Calculated properties

Calculations on Mn3Co2Pt5 in P2/m (+3.38% shear strain between [001] and [010]) with DFT (PBE) yield a density of electronic states g(E) within roughly 0.2 eV on either side of the Fermi level of 0.825 states/eV per atom, a DOS spin polarization near EF of -18.08 %, a highest spin moment of any atom of 3.630 μB, a strain energy Es of 3.898 meV/atom and a τ_shear of 2.589 GPa.
With rSCAN, we obtain for TaWCo6 in P4/mmm a density of electronic states g(E) within roughly 0.2 eV on either side of the Fermi level of 0.841 states/eV per atom.
With DFT (PBE), we obtain for PdNiIn2 in P21/m a density of electronic states g(E) within roughly 0.2 eV on either side of the Fermi level of 0.466 states/eV per atom.
With LDA (VWN), we obtain for CoAl6 in I4/mmm a density of electronic states g(E) within roughly 0.2 eV on either side of the Fermi level of 0.433 states/eV per atom.
With revTPSS, we obtain for Cd2AsBr in P-6m2 (on the lattice of Cd2AsI) a density of electronic states g(E) within roughly 0.2 eV on either side of the Fermi level of 0.240 states/eV per atom and a mean Fermi velocity ⟨vF⟩ of 3.880 10⁵ m/s.
Calculations on HfOsSi in P-62m (-2.4% uniaxial strain along [11-20]) with DFT (r2SCAN) (remark: doubtful: the average over energy may be far from the value at the Fermi level itself, and can even change the other way) yield a density of electronic states g(E) within roughly 0.2 eV on either side of the Fermi level of 0.405 states/eV per atom.
With DFT (PBEsol), we obtain for NiO in Fm-3m (at 20 GPa) (remark: doubtful) a density of electronic states g(E) within roughly 0.2 eV on either side of the Fermi level of 0.853 states/eV per atom and a mean Fermi velocity ⟨vF⟩ of 4.377 10⁵ m/s.
With DFT (PBEsol), we obtain for GaBPAs in P3m1 (-2.4% biaxial strain in the (0001) plane, other dimensions held) a density of electronic states g(E) within roughly 0.2 eV on either side of the Fermi level of 0.168 states/eV per atom, a mean Fermi velocity ⟨vF⟩ of 4.218 10⁵ m/s, a strain energy Es of 14.12 meV/atom and a ⟨σ∥⟩ (tension positive) of -5.842 GPa.
Calculations on Ba2ZrNbO6 in P4/mmm with DFT (r2SCAN) yield a density of electronic states g(E) within roughly 0.2 eV on either side of the Fermi level of 0.234 states/eV per atom.
With DFT (PBE), we obtain for Ba2HfMnO6 in P4/mmm (remark: not the ground state; doubtful) a density of electronic states g(E) within roughly 0.2 eV on either side of the Fermi level of 0.241 states/eV per atom and a DOS spin polarization near EF of 72.12 %.
With DFT (PBE), we obtain for Ru3SnC in Pm-3m a density of electronic states g(E) within roughly 0.2 eV on either side of the Fermi level of 0.306 states/eV per atom.
With SCAN, we obtain for TaSiC2 in P3m1 (on the lattice of TiSiC2) a density of electronic states g(E) within roughly 0.2 eV on either side of the Fermi level of 0.425 states/eV per atom and a mean Fermi velocity ⟨vF⟩ of 3.778 10⁵ m/s.
As measured, Al (Fm-3m) has a shear modulus of 25 GPa (approximate), a Young's modulus of 69 GPa (293 K), a Poisson's ratio of 0.334 and a longitudinal speed of sound of 6.32 km/s (acoustic wave velocities). With DFT (r2SCAN), we obtain for dhcp Al in P63/mmc a density of electronic states g(E) within roughly 0.2 eV on either side of the Fermi level of 0.364 states/eV per atom, an arithmetic mean of the Voigt and Reuss shear moduli of 39.37 GPa, a Young's modulus E in the Hill approximation of 103.3 GPa, a total energy with respect to the face-centered cubic phase of 19.74 meV/atom, a polycrystalline Poisson's ratio ν (Hill average) of 0.312 and an aggregate compressional wave velocity VP of 7.161 km s⁻¹.
Calculations on Nb3Mo3AgAl in Pmm2 (-1.2% uniaxial strain along [010]) with DFT (PBEsol) yield a density of electronic states g(E) within roughly 0.2 eV on either side of the Fermi level of 1.057 states/eV per atom, a strain energy Es of 2.425 meV/atom and a uniaxial stress (tension positive) of -3.787 GPa.
Calculations on CoAlCu2 in P4mm with DFT (PBE) yield a density of electronic states g(E) within roughly 0.2 eV on either side of the Fermi level of 0.516 states/eV per atom, a mean Fermi velocity ⟨vF⟩ of 3.548 10⁵ m/s, a DOS spin polarization near EF of 10.28 % and a highest spin moment of any atom of 0.175 μB.
Calculations on CuInSe2 in R3m (-1% uniaxial strain along [11-20]) with DFT (PBEsol) yield a density of electronic states g(E) within roughly 0.2 eV on either side of the Fermi level of 0.129 states/eV per atom, a strain energy Es of 0.418 meV/atom and a uniaxial stress (tension positive) of -0.569 GPa.